Simulation summary

Calculations on La14Zn10O31 in Pm with r2SCAN+U yield a magnetic moment of 0.00 μ_B/atom.
With DFT (r2SCAN), we obtain for Cu3Re2O9 in P21/m an E_f of -1.31 eV atom⁻¹.
Calculations on D019 trititanium aluminide with DFT (r2SCAN) yield a density of 4.28 g/cm³, an E_hull (compound itself excluded from the hull) of -41 meV atom⁻¹, a crystal binding energy relative to isolated atoms of 4.70 eV atom⁻¹ and a DOS at the Fermi level of 0.53 per eV per atom. Experimentally, it has a density of 4.183 g/cm³ (α2, D0_19).
With DFT (r2SCAN), we obtain for Th3AsN3 in P42/mnm a computed VBM–CBM gap of 1.31 eV.
Calculations on Ag6HgAl6O13 in R-3 with DFT (r2SCAN) yield a cell volume per atom of 11.4 Å³ per atom.
With DFT (r2SCAN), we obtain for BaZnGe in P-6m2 a bulk modulus K of 45 GPa.
Calculations on PbZrI6 in P-31c with r2SCAN+rVV10 yield an E_f of -0.94 eV atom⁻¹.
With DFT (r2SCAN), we obtain for a (11-2)-oriented KBa7V4O16TeI surface in P1 a surface energy of 0.43 J/m^2.